First-principles data

At the HSE06 hybrid DFT level, $\mathrm{K_{Ba}}$ in BaSr$_{2}$MgSi$_{2}$O$_{8}$ (space group P$\bar{3}$m1) (remark: further charges may be stable) shows a transition level above valence band (0/-1) of 0.67 eV and a transition level below conduction band (0/-1) of 5.99 eV.
According to r2SCAN+rVV10, a self-trapped electron in Au(SeO3)Cl (space group P-1) has a trapping energy of 0.09 eV, a level below conduction band of 0.59 eV, a distortion energy of 0.50 eV and a hopping barrier of 0.09 eV.
According to PBE0, Mg on Hf's site in monoclinic HfO2 (space group P21/c) has a transition level above valence band (0/-2) of 1.70 eV.
According to r2SCAN meta-GGA, zirconium interstitial migration in corundum aluminum(III) oxide (2+ charge state) (remark: this method missed its lab check) has a migration barrier (along [0 0 1]) of 2.94 eV.